First-principles data

Q: What does Stillinger-Weber (force field) give for CdZnSe2 [P3m1]?
A: The average volume per atom is 25.1 Å³/atom.

Q: What does PET-MAD-S 1.6 (machine-learned potential) give for CaMgF4 [P4/mmm]?
A: The average volume per atom is 11.7 Å³/atom.

Task: estimate the r2SCAN+rVV10 result for Zr3SnO8 [R-3].
Answer: average volume per atom 11.5 Å³/atom

Q: What does r²SCAN give for HfSnSO3 [Cm]?
A: The average volume per atom is 14.4 Å³/atom.

Task: estimate the PBEsol result for Mg4SSeTe2 [Pmm2] (remark: doubtful).
Answer: average volume per atom 28.5 Å³/atom

Q: What does MACE-MPA-0 (machine-learned potential) give for Ga4PAs2Sb [Cm]?
A: The average volume per atom is 24.3 Å³/atom.

Task: estimate the SevenNet-0 (machine-learned potential) result for K2LaScNb4O12 [I4/mmm].
Answer: average volume per atom 13.3 Å³/atom

Task: estimate the PBEsol result for TiTaSi4 [F222].
Answer: average volume per atom 14.1 Å³/atom